DFT results

formula & case & functional & Bader charge on a single O atom at 3.8 Å from the defect centre [e] & Bader charge on a single Hf atom at 4.1 Å from the defect centre [e] \\
\hline
baddeleyite-type hafnium oxide & Zr$_{\mathrm{Hf}}$–Cu$_{\mathrm{i}}$ pair, defect charge of +1 & r2SCAN meta-GGA & -1.30 & 2.65 \\